Rb2FeRuO6 (R3m) was studied in MACE-MPA-0 (machine-learned potential) (remark: doubtful: the cell and its end members may not have kept one structure), where its ΔH_mix relative to RbRuO3 (R-3m) and RbFeO3 (R-3m) equals -96.58 meV atom⁻¹.